## AlCrIrO6 (space group P42nm)
r²SCAN results
average chromium spin moment with its induced spin polarisation included: 2.21 μ_B
average iridium spin moment with its induced spin polarisation included: 0.68 μ_B